First-principles data

Si (001) (2×1 phase, H-capped elsewhere), band of the Ge-H stretch of GeH bonded to Ge and two Si (one mode per cell) at the reacting site after the step GeH4(g) → GeH3* + H* (at the two atoms of one dimer (bare Ge and bare Ge)), A_cell = 2.4 nm² by GGA-PBEsol (remark: not checked against measurements; the product may have lower forms; rough, from few k-points) => IR intensity per cell summed over both in-plane directions 34 km/mol
a-SiO2 (4.1 OH/nm²), band of the O-H stretch of hydrogen-bonded OH bonded to Si (the highest in wavenumber of 3 such; one mode per cell) at the reacting site after the step O-H* + Hf(NEtMe)4 → O-Hf(NEtMe)3* + HNEtMe, A_cell = 1.5 nm² by rev-vdW-DF2 (remark: not checked against measurements; one small patch, and a learned potential made the glass; the product may have lower forms) => infrared intensity per cell for polarization perpendicular to the surface 19 km/mol